Simulation summary

Q: What does HISS give for the point defect Si_Ga in AuZn4Ga (space group P4/mmm) (on 1 of 4 sublattice sites)?
A: The density of states within about 0.4 eV of the Fermi level is 0.189 states/eV per atom.

Q: What does r2SCAN meta-GGA give for the (11-20) surface of Cs3Rb3Bi2 (space group P3m1) (16.1 Å film)?
A: The electron affinity is 2.04 eV.

Task: estimate the r2SCAN+D3(BJ) result for S substituting for O (next to 1 Ca and 2 Sn) in K2CaSnO4 (space group P2/m) (1 in 16).
Answer: substitution energy 2.47 eV

Q: What does HSEsol+SOC give for the (100) surface of BaInP (space group P4/nmm) (11.3 Å film) (remark: doubtful: it includes the strain energy of another functional's geometry)?
A: The surface energy is 0.62 J/m².

Task: estimate the r2SCAN meta-GGA result for the (0001) surface plane of scandium(III) telluride (space group R-3c) (t_film = 9.9 Å).
Answer: surface energy 0.05 J/m²

Task: estimate the r2SCAN meta-GGA result for Sc3Zr (space group P-6m2).
Answer: density of states within about 0.2 eV of the Fermi level 1.827 states/eV per atom and mean Fermi velocity 2.066 10⁵ m/s

Task: estimate the DFT (PBEsol) result for the (110) surface plane of BaAgAlH6 (space group F-43m) (t_film = 10.8 Å).
Answer: distance between the film's outermost nuclei 10.53 Å and shortest distance between two atoms 1.652 Å

Task: estimate the HSE06 hybrid DFT result for LaYGa2 (space group P4/mmm).
Answer: theoretical band gap 0.00 eV

Task: estimate the DFT (PBEsol) result for a (100) film of AgNiO2 (about 10 Å thick (on the ordered crystal's own axes), with Se for the outermost O).
Answer: net moment 0.10 μB per atom

Task: estimate the r2SCAN+D3(BJ) result for a sheet of Hf3TiS4Se4 (space group Cm) (1 layer).
Answer: theoretical smallest direct gap 0.570 eV

Q: What does r2SCAN meta-GGA give for the (11-20) surface plane of ScInN2 (space group P3m1) (t_film = 5.3 Å)?
A: The surface energy is 1.65 J/m².

Q: What does r2SCAN meta-GGA give for the (110) surface of Sr3Bi2O (space group Cmcm) (11.3 Å film)?
A: The mean distance to the nearest neighbour is 2.636 Å, the distance between the film's outermost nuclei is 10.29 Å and the shortest distance between two atoms is 2.193 Å.

Q: What does rev-vdW-DF2 give for the (11-20) surface plane of WMo2AlN4 (space group P3m1) (t_film = 4.4 Å) (remark: doubtful: a missing or small moment may come from starting with too little spin, or none)?
A: The density of states within about 0.2 eV of the Fermi level is 0.262 states/eV per atom.

Task: estimate the PET-OMat-S (machine-learned potential) result for Fe2CoAl (space group F-43m) (remark: without LO-TO splitting).
Answer: top optical phonon 356 cm⁻¹

Task: estimate the DFT (PBEsol) result for the (10-10) surface plane of CuGe (space group P6_3/mmc) (t_film = 13.1 Å).
Answer: surface energy 1.06 J/m²

Q: What does HSE06 hybrid DFT give for a neutral Al-on-Cu antisite (next to 3 Ag and 9 Cu) in Ag3Cu2Al3 (space group P3m1) (32-atom cell)?
A: The density of states within about 0.4 eV of the Fermi level is 0.254 states/eV per atom.

Q: What does DFT (PBEsol) give for NdIrInAl3Ga (space group Fmmm) (remark: not the ground state)?
A: The density of states within about 0.4 eV of the Fermi level is 0.989 states/eV per atom, the spin polarisation near the Fermi level is 70.26 %, the largest spin moment on one atom is 2.994 μB and the energy of mixing from NdIrInGa4 and NdIrInAl4 in the P4/mmm structure is -0.536 meV/atom.

Task: estimate the DFT (PBEsol) result for Tl2SeI4 (space group I4/mmm).
Answer: mean electron mass 0.39 electron masses

Task: estimate the r2SCAN meta-GGA result for the (110) surface of Ba8CuGa2 (space group C2/m) (10.8 Å film).
Answer: surface energy 0.36 J/m²

Task: estimate the HSE06 hybrid DFT result for FrGaP (space group Immm) (remark: doubtful).
Answer: theoretical smallest direct gap 1.195 eV

Task: estimate the r2SCAN meta-GGA result for the point defect Cu_Si in hexagonal pentaniobium trisilicide (on 1 of 12 sublattice sites).
Answer: lattice constant a 7.540 Å, lattice constant c 5.244 Å, mean distance from the doped site to its 11 nearest neighbours 2.749 Å and change in volume per atom -0.099 %

Task: estimate the r2SCAN meta-GGA result for SnPb2Cd2S5 (space group Cm).
Answer: hole mass (harmonic mean over directions) 0.400 m_e

Q: What does HSE06 hybrid DFT give for the point defect Mo_Ta in C14 Laves phase TaCo2 (on 1 of 12 sublattice sites) (remark: doubtful)?
A: The substitution energy is -0.04 eV.

Task: estimate the WC+SOC result for the (110) surface plane of AuAg4 (space group I4/m) (t_film = 4.5 Å).
Answer: theoretical band gap 0.00 eV

Q: What does r2SCAN meta-GGA give for the (101) surface plane of MnFe2Ni3 (space group P4/mmm) (t_film = 4.8 Å)?
A: The density of states within about 0.2 eV of the Fermi level is 0.651 states/eV per atom, the spin polarisation near the Fermi level is -51.39 % and the largest spin moment on one atom is 3.847 μB.

Task: estimate the r2SCAN+D3(BJ) result for the point defect Mn_W in 2H-tungsten disulfide (space group P6_3/mmc) (on 1 of 8 sublattice sites).
Answer: net spin moment of the cell 1 μB and largest spin moment on one atom 1.838 μB

Task: estimate the r2SCAN meta-GGA result for a two-dimensional crystal of vanadyl phosphate (space group P4/nmm) (1 ML).
Answer: electron affinity 6.00 eV

Q: What does BEEF-vdW give for the point defect Pt_Ni^× (site 3 of 3) in CoPt3Ni2 (space group C2/m) (36-atom cell, chemical potentials of the pure elements) (remark: doubtful: it includes the strain energy of another functional's geometry)?
A: The defect formation energy is 0.52 eV.

Q: What does N12 give for Cl substituting for S (site 1 of 3) in La3CrAlS7 (space group P63) (1 in 14) (remark: doubtful: the moment doesn't fit the electron count, so bands are partly filled on this k-mesh)?
A: The net spin moment of the cell is 8.067 μB and the largest spin moment on one atom is 3.332 μB.

Task: estimate the r2SCAN+D3(BJ) result for the point defect Sb_Mo (site 3 of 3) in TiMo3S5Se3 (space group Cm) (on 1 of 6 sublattice sites).
Answer: density of states within about 0.4 eV of the Fermi level 0.278 states/eV per atom

Q: What does sX-LDA give for Te substituting for At in a sheet of At (1 in 32)?
A: The net spin moment of the cell is 1 μB and the largest spin moment on one atom is 0.609 μB.

Q: What does MACE-MPA-0 (machine-learned potential) give for the (11-20) surface plane of Ti4SnBiN2 (space group P-6m2) (t_film = 4.8 Å)?
A: The surface energy is 1.33 J/m².